Simulation summary

Compound & Case & Functional & Remark & Result \\
\hline
aminated (001) face of monoclinic-phase HfO2 carrying 3.8 bridge-bonded NH2 and 3.8 bridge-bonded OH per square nanometer, after adsorbing 3.8 molecules of HF per square nanometer & 1.05 nm² slab cell & HSE06//r2SCAN+rVV10 & a rebuilt layer, which a real surface needn't reach; the starting surface has a lower form & E_VBM − E_vac of the slab -5.50 eV; E_CBM − E_vac of the slab -0.54 eV \\
bare MgO(100) & etch step *OH + *OH → *O + H2O(g) (H2O forming from OH and a neighbouring OH; once the site has reacted with 2 HBr), 1.41 nm² cell & r2SCAN+rVV10 & - & E_HOMO − E_vac of the slab (after the step, any gaseous product desorbed) -5.69 eV; vacuum-referenced energy of the slab's lowest unoccupied state after reaction and desorption of any volatile product -2.87 eV; Δμ_⊥ per cell (outward positive, post-step minus pre-step surface, any gas product gone) 0.14 e Å \\
bare Si(100)-p(2×2) buckled-dimer surface & 1.18 nm² slab cell & r2SCAN+rVV10 & - & E_VBM − E_vac of the slab -5.34 eV; E_CBM − E_vac of the slab -4.99 eV \\
hydroxylated α-cristobalite SiO2(101) (4.9 OH/nm², single silanols) & etch step (*O)3SiF + CHF3(g) → (*O)2SiF2 + *OCHF2 (CHF3 breaking the Si-O back bond), A_cell = 1.63 nm² & r2SCAN+rVV10 & - & slab valence band maximum (VBM) including surface states, relative to vacuum, before reaction -8.21 eV; slab LUMO energy vs. vacuum before the reaction step -1.53 eV; transition-state shift in the cell's outward dipole moment, referenced to the surface before the step 0.34 e Å \\
monolayer MoS2 with 2.9 F per nm² adsorbed & 1.40 nm² slab cell & r2SCAN+rVV10 & a rebuilt layer, which a real surface needn't reach; its electronic state is in doubt & E_VBM − E_vac of the slab -5.95 eV; E_CBM − E_vac of the slab -5.60 eV \\
amorphous Si3N4 with 4.3 NH2 and 4.3 NH per nm² & full inhibitor layer of 2,2,6,6-tetramethyl-3,5-heptanedione (enol) (bound by Hthd + NH2* → C11H19O2* + NH3), 1.16 nm² cell, 1.7 molecules per nm² & r2SCAN+rVV10 & one patch of a glass that a learned potential made; the slab has a lower form; this layer may not form & highest occupied state of the slab referenced to the vacuum level -4.31 eV; conduction-band edge of the slab with respect to the vacuum level -1.85 eV \\
chlorinated α-Al2O3(0001) surface with 5.1 terminal Cl/nm² and 5.1 bridging OH/nm² & etch step *AlCl + *O + HF(g) + H2O(g) → *AlCl-F + *O-H + H2O(g) (HF splitting its H-F bond over AlCl and O, with H2O as the proton's relay), A_cell = 1.37 nm² & r2SCAN+rVV10 & - & slab valence band maximum (VBM) including surface states, relative to vacuum, before reaction -8.77 eV; slab LUMO energy vs. vacuum before the reaction step -2.81 eV; E_HOMO − E_vac of the slab (after the step, any gaseous product desorbed) -8.73 eV; vacuum-referenced energy of the slab's lowest unoccupied state after reaction and desorption of any volatile product -2.90 eV \\
AlN(10-10) passivated with one NH2 group per top-layer Al and one H atom per top-layer N & reaction N-AlMe(OiPr)* + NH2 → N-Al(OiPr)(CH2)* + NH3 (hydrogen abstraction by a radical; following N-H* + AlMe2(OiPr) → N-AlMe(OiPr)* + CH4; the grafted Al is bonded to one N and one NH2 of the surface), A_cell = 0.93 nm² & r2SCAN+rVV10 & - & highest occupied orbital energy E_HOMO of the unreacted slab (vacuum level at zero) -5.24 eV; energy of the slab's lowest unoccupied state relative to the vacuum level before reaction -1.06 eV; Δμ_z per cell at the TS relative to the surface before reaction (z along the outward normal) 0.13 e Å \\